DFT results

* (100) Pd2CuIn surface (space group I4/mmm), thickness t = 4.1 Å: r2SCAN meta-GGA surface energy σ 1.43 J/m2
* (001) BaAgI3 surface (space group C2/m), thickness t = 10.2 Å: r2SCAN meta-GGA surface energy σ 0.17 J/m2
* CrRu2 (space group C2/m), (100) surface, 13.9 Å film: DFT (PBEsol) surface energy σ 3.09 J/m2
* CaSnS2 (space group P4/nmm), (101) surface, 7.6 Å film: revTPSS (remark: doubtful: it includes the strain energy of another functional's geometry) surface energy σ 0.59 J/m2
* (001) Rb2CdF4 surface (space group I4/mmm), thickness t = 13.8 Å: r²SCAN+rVV10 surface energy σ 0.29 J/m2
* (110) BeGeN2 surface (space group I-42d), thickness t = 5.9 Å: HSE06 hybrid DFT surface energy σ 2.24 J/m2
* (110) Y2Sc3 surface (space group I4/mmm), thickness t = 9.5 Å: r2SCAN meta-GGA (remark: doubtful: it includes the strain energy of another functional's geometry) surface energy σ 1.10 J/m2
* (100) Sn2Ge3C surface (space group Imm2), thickness t = 3.9 Å: HSE06 hybrid DFT (remark: doubtful: it includes the strain energy of another functional's geometry) surface energy σ 0.52 J/m2
* (001) Ta3Au2 surface (space group I4/mmm), thickness t = 7.6 Å: EAM (force field) surface energy σ 0.71 J/m2
* (001) Zr2Ti2C3 surface (space group C2/m), thickness t = 5.3 Å: HSEsol (remark: doubtful: it includes the strain energy of another functional's geometry) surface energy σ 2.38 J/m2
* (001) LaPdSn surface (space group Pnma), thickness t = 15.8 Å: PET-OMAD-S (machine-learned potential) surface energy σ 1.15 J/m2
* (100) SrMgAu5 surface (space group I-4m2), thickness t = 7.1 Å: PET-OMAD-S (machine-learned potential) surface energy σ 1.00 J/m2
* (100) Ni3Ge surface (space group I4/mmm), thickness t = 5.4 Å: WC (remark: doubtful: it includes the strain energy of another functional's geometry) surface energy σ 2.09 J/m2
* (110) Sr2AuN surface (space group P21/m), thickness t = 8.9 Å: r2SCAN meta-GGA surface energy σ 0.84 J/m2
* GdPt2Ge2 (space group P4/nmm), (100) surface, 4.3 Å film: PET-OMat-S (machine-learned potential) surface energy σ 0.95 J/m2
* (010) Pd4Au3 surface (space group Immm), thickness t = 9.9 Å: EAM (force field) surface energy σ 1.37 J/m2
* Mn2FeCo (space group I4/mmm), (100) surface, 5.2 Å film: MEAM (force field) surface energy σ 1.97 J/m2
* (010) CdSnZnO3 surface (space group P21/m), thickness t = 6.6 Å: SevenNet-l3i5 (machine-learned potential) surface energy σ 0.42 J/m2
* (100) La3Mn2N5 surface (space group Immm), thickness t = 3.6 Å: DFT (PBEsol) (remark: not the ground state) surface energy σ 1.12 J/m2
* (10-11) hexagonal yttrium disilicide surface, thickness t = 10.4 Å: r²SCAN+SOC (remark: doubtful: it includes the strain energy of another functional's geometry) surface energy σ 0.61 J/m2
* Sc2SnN (space group R-3m), (11-20) surface, 4.9 Å film: HSE06 hybrid DFT (remark: doubtful: it includes the strain energy of another functional's geometry) surface energy σ 1.54 J/m2
* (010) MnFe4PtNi2 surface (space group Cm), thickness t = 6.8 Å: DFT-LDA (remark: doubtful: it includes the strain energy of another functional's geometry) surface energy σ 2.97 J/m2
* (0001) Au3Ag surface (space group P63/mmc), thickness t = 9.6 Å: SevenNet-l3i5 (machine-learned potential) surface energy σ 0.64 J/m2
* cesium hexafluorotitanate(IV) (Cs2TiF6) (space group Fm-3m), (110)-oriented surface, thickness t = 6.4 Å: PET-MAD-S 1.6 (machine-learned potential) surface energy σ 0.19 J/m2